formula & symmetry & method & remark & result \\
\hline
RbLi2PBr6 & R-3 & SCAN+rVV10 & doubtful & mean electron mass 1.92 m_e \\
trigonal GeSiV & P3$_2$12, #153 & r2SCAN & - & density of states within about 0.4 eV of the Fermi level 0.463 states/eV per atom; highest zone-centre vibration of the computed cell 361.7 cm⁻¹; energy of mixing from VGe2 and VSi2 in the P6222 structure 36.18 meV/atom \\